Computed values

ωB97X-D3(BJ) gives the CrO₂Cl₂ + Si₂H₆ → CrO₂(SiH₃)Cl + SiH₃Cl silylation transition state in the gas phase (on the singlet potential energy surface) a magnitude of the imaginary frequency of 245 cm-1, a Cr-Si distance (additional bond between the two reactants) of 2.81 Å, a Cr-Si Mayer bond order (additional bond between the two reactants) of 0.32, a Cl-Si distance (additional bond between the two reactants) of 2.71 Å, a Cl-Si Mayer bond order (additional bond between the two reactants) of 0.20 and a total Hirshfeld charge on the first reactant's atoms of -0.15 e.
rev-vdW-DF2 gives Ru(cymene)(chd) adsorbed on Ru(0001) precovered with 10.1 H per nm² (1.59 nm² cell, chd: 1,3-cyclohexadiene, cymene: p-cymene) (remark: the search may have missed a lower arrangement of the layer) a shortest bond from adsorbate C to surface Ru of 2.32 Å, a shortest bond from adsorbate H to surface Ru of 1.93 Å, a longest Ru-C bond length within the adsorbate of 2.31 Å, a longest C-C bond length within the adsorbate of 1.54 Å and a C-H bond length within the adsorbate of 1.15 Å.
r2SCAN gives a complex of a C dopant on an O site and an O vacancy (C_O–V_O) in HfO₂ in Pca2₁, no. 29 (in the most stable geometry along its diffusion pathway) (remark: a rival form or path lies close; not checked against measurements) a relaxation volume (charge 0) of 4.3 Å³.
HSE06-D3(BJ)//r2SCAN+rVV10 gives the reaction O-[C3H9Si]* + Si2Cl6 → O-Si(SiCl3)Cl2* + [C3H9Si]Cl at a full inhibitor layer of (dimethylamino)trimethylsilane (bound by SiMe3(NMe2) + H* → SiC3H9* + C2H7N; 2.8 per nm²), less one molecule per cell, on amorphous SiO₂ with 4.1×10¹⁴ OH/cm² (1.45 nm² of surface per supercell) (remark: not checked against measurements; a higher saddle may lie on the way; one patch of a glass that a learned potential made; the slab has a lower form) a transition-state energy (relative to the separated reactants) of 1.91 eV and an activation barrier (from the adsorbed state) of 2.60 eV.
PBE0-D3(BJ)//ωB97X-D3(BJ) gives the gas-phase dissociative ionization e⁻ + SiEt(OMe)3 → SiEt(OMe)2 + OCH3⁺ (rearranged) + 2 e⁻ (remark: not checked against measurements) a thermochemical threshold energy at 0 K of 12.29 eV.
LAK on r2SCAN geometries gives a Zn atom (bonded to 4 O at 1.94 to 2.01 Å) in amorphous oxide with a metal composition of In:Ga:Zn = 5:1:3 (pristine, quenched model 4) (remark: such values missed their lab check; a learned potential made the glass) a quadrupole coupling C_Q of ⁶⁷Zn of 15.6 MHz.
HSE06 gives nitrogen substituting for oxygen in amorphous InGaZnO₄ (½N₂ and ½O₂ reservoirs, electron chemical potential at the CBM, O site with Ga/Zn/In bonds of 1.81/2.00/2.10 Å in the defect-free cell) (remark: a learned potential made the glass; not checked against measurements, and a related check on crystals missed; one site in one model) a formation energy (charge +1) of 5.50 eV and a formation energy (charge -1) of 4.09 eV.
PBEsol (partly with r2SCAN force constants) + T-matrix and Boltzmann transport gives Zr on Si's site in zinc-blende GeSi in F-43m (ordered model, neutral, Zr relaxed off the site, 1e20 defects/cm³) (remark: the same calculation in r2SCAN missed its lab check; from a small supercell, whose images affect the defect strongly; the real, disordered material conducts heat much less well) a mean phonon-defect scattering rate from the force-constant change alone (0.5 THz) of 0.068 ns⁻¹, a mean phonon-defect scattering rate from the force-constant change alone (1 THz) of 1.3 ns⁻¹, a mean phonon-defect scattering rate from the force-constant change alone (1.5 THz) of 9.9 ns⁻¹, a mean phonon-defect scattering rate from the force-constant change alone (2 THz) of 100 ns⁻¹, a mean phonon-defect scattering rate from the force-constant change alone (3 THz) of 100 ns⁻¹ and a mean phonon-defect scattering rate from the force-constant change alone (4 THz) of 94 ns⁻¹.
TASK predicts that beta-WB in Cmcm, no. 63 (remark: not checked against measurements) has a Fermi surface area summed over both spins of 42.1 Å⁻², a mean Fermi velocity of 8.52 ×10⁵ m/s and a density of states at the Fermi level of 0.357 states/(eV atom).
r2SCAN+rVV10 gives a freestanding (001)-oriented monoclinic Hf₀.₅Zr₀.₅O₂ (P21/c) thin film with a thickness of 6 cation layers (2 H₂O adsorbed on each side of the slab per 27 Å² cell, alternating Hf and Zr cation planes) (remark: not checked against measurements) an energy relative to the bulk monoclinic (P21/c) phase and free H2O at 0 K of -12.2 meV per cation and an energy of the crystal that it was cut from relative to the bulk monoclinic (P21/c) phase of 0.4 meV per cation.
HSE06 gives a near-interface H_i at the GaN(0001)/Al₂O₃ interface (2.5 Å inside GaN from interface 1, where its (0001) Ga face meets Al₂O₃, bonds to 1 N in charge state +1 and to 2 Ga in charge state -1) (remark: one site in one model; shallow levels aren't counted; its depth differs with its charge) a stable charge with the Fermi level at the VBM of GaN of 1 e and a stable charge with the Fermi level at the CBM of GaN of -1 e.
rev-vdW-DF2//r2SCAN+rVV10 predicts that an inhibitor layer of trimethylamine (bound by NMe3 → NMe3*) on amorphous Al₂O₃ with 7.2×10¹⁴ OH/cm² (1.11 nm² of surface per supercell) (remark: r2SCAN+rVV10 missed its lab check on layers' densities and losses; another form might fill its gaps; one patch of a glass that a learned potential made; the slab has a lower form; this layer may not form) has a saturation coverage (until sites run out or further molecules gain over 0.5 eV less than the first) of 0.9 molecules per nm².
r2SCAN+rVV10 predicts that SiMe2(NMe2)2 adsorbed on TiN(111), with a full layer of O in the places of the next N, and H on one O in three (molecularly adsorbed at 1.08 per nm²) (remark: an idealized termination; at best metastable, as a reacted form is lower in r2SCAN+rVV10) has a net Bader charge on the adsorbate of 0.12 e and a work function change on adsorption of -0.63 eV.
RPBE on r2SCAN+rVV10 geometries predicts that single calcium adatom on suspended monolayer PtS₂ (1T polytype) without defects (remark: the same calculation in r2SCAN+rVV10 missed its lab check) has a binding energy (at its deepest site, against the free atom, positive if bound) of 2.27 eV and an energy relative to the free atom (at the transition state for passing through) of 0.89 eV.
B2GP-PLYP-D3(BJ)//ωB97X-D3(BJ) gives dissociative electron ionisation of an isolated MnS molecule into Mn⁺, neutral S and 2 outgoing electrons (remark: not checked against measurements) a thermochemical threshold energy at 0 K of 10.02 eV.
transition-state theory with Eckart tunneling on ωB97M-V//ωB97X-D3(BJ) predicts that the gas-phase reaction Si(CH3)3(NHSi(CH3)3) + Si(OH)(CH3)(OSiH3)2 → Si(CH3)(OSiH3)2(OSi(CH3)3) + Si(CH3)3(NH2) (second reactant: a molecular model of a silanol beside a methyl; surface modeled: a low-k organosilicate) (remark: not checked against measurements) has a log10 of the reaction probability per collision (100 °C, high-pressure limit) of -17.4, a log10 of the reaction probability per collision (200 °C, high-pressure limit) of -15.6, a log10 of the reaction probability per collision (300 °C, high-pressure limit) of -14.5 and a log10 of the reaction probability per collision (400 °C, high-pressure limit) of -13.7.